According to r²SCAN+rVV10, LiInTeS in I2$_1$2$_1$2$_1$, #24 has a density of 4.31 g/cm³, an energy above competing phases of 26 meV/atom and a cohesive energy of 3.37 eV/atom.
At the r²SCAN level, Mo$_3$Mn$_3$C in Fd-3m, #227 shows a density of 8.51 g/cm³, an energy above competing phases of 13 meV/atom, a cohesive energy of 4.92 eV/atom and a states at Fermi level of 0.52 per eV per atom.
At the r²SCAN level, 2H-CuFeO$_2$ shows a density of 5.55 g/cm³, an energy above competing phases of 32 meV/atom and a cohesive energy of 4.78 eV/atom. Measurements on CuFeO2 (delafossite, R-3m) find a density of 5.41 g/cm³ (natural mineral).